Computed values

We ran HSE06-D3(BJ)//r²SCAN+rVV10 on a neutral N atom on Si's site in clean Si(001)-2x1, As top layer (2.36 nm² cell) (remark: r2SCAN+rVV10 missed its lab check; includes a rearrangement of the surface; the dopant has lost some of that site's bonds) and found that its segregation energy from the ninth atomic layer to the third atomic layer (between the dimer rows) (negative if favourable) is 0.31 eV.